When CaCl₆TlY (No. 163) is calculated with r2SCAN+rVV10, the mean Bader basin volume V_Bader of Tl is 32.9 Å3, the mean Bader basin volume V_Bader of Ca is 13.1 Å3, the mean Bader basin volume V_Bader of Y is 13.9 Å3 and the mean Bader basin volume V_Bader of Cl is 35.5 Å3. We ran r2SCAN+rVV10 on C₂₂H₂₈K₂O₁₄ (No. 2) and found that its mean Bader basin volume V_Bader of K is 20.1 Å3, its mean Bader basin volume V_Bader of H is 3.7 Å3, its mean Bader basin volume V_Bader of C is 10.0 Å3 and its mean Bader basin volume V_Bader of O is 18.1 Å3. When Ga2Ge2O7 (C2/m) is calculated with r²SCAN, the mean Bader basin volume V_Bader of Ga is 7.7 Å3, the mean Bader basin volume V_Bader of Ge is 6.9 Å3 and the mean Bader basin volume V_Bader of O is 13.5 Å3. When Ca₂Ga₃PdZn₄ (No. 115) is calculated with r²SCAN, the mean Bader basin volume V_Bader of Ca is 14.4 Å3, the mean Bader basin volume V_Bader of Pd is 22.6 Å3, the mean Bader basin volume V_Bader of Zn is 18.0 Å3 and the mean Bader basin volume V_Bader of Ga is 21.4 Å3. We ran r²SCAN on CdBeSe2 (P-4m2) and found that its mean Bader basin volume V_Bader of Cd is 21.1 Å3, its mean Bader basin volume V_Bader of Be is 2.6 Å3 and its mean Bader basin volume V_Bader of Se is 33.1 Å3. When Ga2GeTe4 (I-42m) is calculated with r2SCAN+rVV10, the mean Bader basin volume V_Bader of Ga is 18.6 Å3, the mean Bader basin volume V_Bader of Ge is 25.9 Å3 and the mean Bader basin volume V_Bader of Te is 41.3 Å3. When chalcopyrite copper indium disulfide (No. 122) is calculated with r²SCAN, the mean Bader basin volume V_Bader of Cu is 14.2 Å3, the mean Bader basin volume V_Bader of In is 18.8 Å3 and the mean Bader basin volume V_Bader of S is 25.9 Å3. We ran r²SCAN on BaFeGa₃ (No. 221) and found that its mean Bader basin volume V_Bader of Ba is 26.0 Å3, its mean Bader basin volume V_Bader of Fe is 14.9 Å3 and its mean Bader basin volume V_Bader of Ga is 21.8 Å3. When Co₃Ga₉Y₂ (No. 63) is calculated with r²SCAN, the mean Bader basin volume V_Bader of Y is 14.8 Å3, the mean Bader basin volume V_Bader of Co is 14.3 Å3 and the mean Bader basin volume V_Bader of Ga is 15.9 Å3. We ran r²SCAN on Ge₂In₃PtY₃ (No. 189) and found that its mean Bader basin volume V_Bader of Y is 16.8 Å3, its mean Bader basin volume V_Bader of Pt is 26.1 Å3, its mean Bader basin volume V_Bader of In is 22.3 Å3 and its mean Bader basin volume V_Bader of Ge is 28.4 Å3. We ran r²SCAN on F₆GaHgLi (No. 163) and found that its mean Bader basin volume V_Bader of Li is 2.8 Å3, its mean Bader basin volume V_Bader of Hg is 18.1 Å3, its mean Bader basin volume V_Bader of Ga is 6.4 Å3 and its mean Bader basin volume V_Bader of F is 13.8 Å3. We ran r²SCAN on Cr₂Nb₄Si₅ (No. 72) and found that its mean Bader basin volume V_Bader of Nb is 14.3 Å3, its mean Bader basin volume V_Bader of Cr is 11.0 Å3 and its mean Bader basin volume V_Bader of Si is 16.1 Å3. When YCuAu4Zn2 (R-3m) is calculated with r²SCAN, the mean Bader basin volume V_Bader of Y is 15.3 Å3, the mean Bader basin volume V_Bader of Cu is 11.1 Å3, the mean Bader basin volume V_Bader of Au is 22.5 Å3 and the mean Bader basin volume V_Bader of Zn is 12.6 Å3. When Mn₂Na₂Se₆V (No. 12) is calculated with r²SCAN, the mean Bader basin volume V_Bader of Na is 9.8 Å3, the mean Bader basin volume V_Bader of Mn is 10.7 Å3, the mean Bader basin volume V_Bader of V is 10.8 Å3 and the mean Bader basin volume V_Bader of Se is 32.4 Å3. When tetragonal BiLaOS₂ is calculated with r2SCAN+rVV10, the mean Bader basin volume V_Bader of La is 19.4 Å3, the mean Bader basin volume V_Bader of Bi is 23.1 Å3, the mean Bader basin volume V_Bader of O is 12.6 Å3 and the mean Bader basin volume V_Bader of S is 29.2 Å3. When Zr2TiNiPd3As4 (Pm) is calculated with r²SCAN, the mean Bader basin volume V_Bader of Zr is 13.8 Å3, the mean Bader basin volume V_Bader of Ti is 11.1 Å3, the mean Bader basin volume V_Bader of Ni is 13.5 Å3, the mean Bader basin volume V_Bader of Pd is 18.4 Å3 and the mean Bader basin volume V_Bader of As is 20.9 Å3. We ran r²SCAN on Mn₆Mo₂P₃ (No. 59) and found that its mean Bader basin volume V_Bader of Mo is 14.6 Å3, its mean Bader basin volume V_Bader of Mn is 10.9 Å3 and its mean Bader basin volume V_Bader of P is 15.2 Å3. When CaCu₆Ga₃O₂₁Sr₆Y₂ (No. 9) is calculated with r²SCAN, the mean Bader basin volume V_Bader of Sr is 16.2 Å3, the mean Bader basin volume V_Bader of Ca is 10.9 Å3, the mean Bader basin volume V_Bader of Y is 11.8 Å3, the mean Bader basin volume V_Bader of Cu is 9.7 Å3, the mean Bader basin volume V_Bader of Ga is 9.7 Å3 and the mean Bader basin volume V_Bader of O is 13.4 Å3. We ran r2SCAN+rVV10 on As₃BiSe₂Y₆ (No. 12) and found that its mean Bader basin volume V_Bader of Y is 16.0 Å3, its mean Bader basin volume V_Bader of Bi is 40.2 Å3, its mean Bader basin volume V_Bader of As is 33.6 Å3 and its mean Bader basin volume V_Bader of Se is 33.3 Å3. We ran r2SCAN+rVV10 on C₁₅H₁₀Br₂N₂O₂ (No. 2) and found that its mean Bader basin volume V_Bader of C is 8.9 Å3, its mean Bader basin volume V_Bader of H is 6.8 Å3, its mean Bader basin volume V_Bader of O is 13.9 Å3, its mean Bader basin volume V_Bader of N is 15.6 Å3 and its mean Bader basin volume V_Bader of Br is 37.2 Å3. We ran r2SCAN+U on ZnMnO(AsO4) (Pnma) and found that its mean Bader basin volume V_Bader of Zn is 11.7 Å3, its mean Bader basin volume V_Bader of Mn is 8.0 Å3, its mean Bader basin volume V_Bader of As is 7.7 Å3 and its mean Bader basin volume V_Bader of O is 14.8 Å3. We ran r2SCAN+rVV10 on C₁₄H₁₂CdN₆O₆ (No. 14) and found that its mean Bader basin volume V_Bader of Cd is 15.1 Å3, its mean Bader basin volume V_Bader of C is 8.6 Å3, its mean Bader basin volume V_Bader of O is 16.2 Å3, its mean Bader basin volume V_Bader of N is 14.0 Å3 and its mean Bader basin volume V_Bader of H is 4.0 Å3. When CuInLa₂S₅ (No. 62) is calculated with r²SCAN, the mean Bader basin volume V_Bader of La is 20.3 Å3, the mean Bader basin volume V_Bader of Cu is 12.8 Å3, the mean Bader basin volume V_Bader of In is 15.4 Å3 and the mean Bader basin volume V_Bader of S is 25.1 Å3. We ran r²SCAN on Sc2Pd8Au (C2/m) and found that its mean Bader basin volume V_Bader of Sc is 9.9 Å3, its mean Bader basin volume V_Bader of Pd is 17.2 Å3 and its mean Bader basin volume V_Bader of Au is 18.1 Å3. When Ba2Ag6Ga3 (P-62m) is calculated with r²SCAN, the mean Bader basin volume V_Bader of Ba is 27.0 Å3, the mean Bader basin volume V_Bader of Ag is 23.9 Å3 and the mean Bader basin volume V_Bader of Ga is 21.1 Å3. When IrSn₂SrZn (No. 129) is calculated with r²SCAN, the mean Bader basin volume V_Bader of Sr is 19.5 Å3, the mean Bader basin volume V_Bader of Ir is 27.9 Å3, the mean Bader basin volume V_Bader of Zn is 19.9 Å3 and the mean Bader basin volume V_Bader of Sn is 24.7 Å3. When Pd3Cu4Ag (I4/mmm) is calculated with r²SCAN, the mean Bader basin volume V_Bader of Pd is 15.9 Å3, the mean Bader basin volume V_Bader of Cu is 11.2 Å3 and the mean Bader basin volume V_Bader of Ag is 15.4 Å3. We ran r²SCAN on Au₅Mn₃ (No. 123) and found that its mean Bader basin volume V_Bader of Mn is 11.1 Å3 and its mean Bader basin volume V_Bader of Au is 20.0 Å3. When Ca₂GeZn₅ (No. 63) is calculated with r²SCAN, the mean Bader basin volume V_Bader of Ca is 14.1 Å3, the mean Bader basin volume V_Bader of Zn is 19.0 Å3 and the mean Bader basin volume V_Bader of Ge is 30.4 Å3. We ran r2SCAN+rVV10 on C₂₀H₂₄N₂O₆S₂ (No. 2) and found that its mean Bader basin volume V_Bader of C is 9.8 Å3, its mean Bader basin volume V_Bader of H is 6.0 Å3, its mean Bader basin volume V_Bader of O is 17.9 Å3, its mean Bader basin volume V_Bader of N is 13.6 Å3 and its mean Bader basin volume V_Bader of S is 5.7 Å3. We ran r2SCAN+rVV10 on C₁₆H₁₃BF₂O₃ (No. 2) and found that its mean Bader basin volume V_Bader of C is 10.2 Å3, its mean Bader basin volume V_Bader of H is 6.2 Å3, its mean Bader basin volume V_Bader of B is 1.1 Å3, its mean Bader basin volume V_Bader of O is 14.6 Å3 and its mean Bader basin volume V_Bader of F is 15.8 Å3. When BiMgPSr₂ (No. 36) is calculated with r2SCAN+rVV10, the mean Bader basin volume V_Bader of Sr is 20.9 Å3, the mean Bader basin volume V_Bader of Mg is 7.7 Å3, the mean Bader basin volume V_Bader of Bi is 59.6 Å3 and the mean Bader basin volume V_Bader of P is 41.9 Å3.